Computed values

## Au₉AlSn₂ in P4/mmm
N12 results
ΔH_f: -0.1 eV/atom